Calculated properties

Within a collision-limit estimate on ωB97M-V//PBE0-D3(BJ), the gas-phase reaction CuMe → Cu + Me (remark: not checked against measurements) is found to have a log10 of an upper bound on the high-pressure rate constant in s⁻¹ (200 °C) of -10.7, a log10 of an upper bound on the high-pressure rate constant in s⁻¹ (300 °C) of -6.1 and a log10 of an upper bound on the high-pressure rate constant in s⁻¹ (400 °C) of -2.8.